DFT results

We ran ωB97X-D3(BJ) on gaseous Zr(NMe2)4 (name: tetrakis(dimethylamido)zirconium (TDMAZ)) and found that its center-to-ligand Zr-N separation is 2.048 Å, its narrowest N–Zr–N angle is 109 ° and its widest angle at zirconium between two Zr–N bonds is 111 °.

We ran ωB97X-D3(BJ) on gaseous Zr(NMe2) (name: (dimethylamido)zirconium) (remark: a ground state's spin is unsure) and found that its r(Zr-N) is 1.975 Å.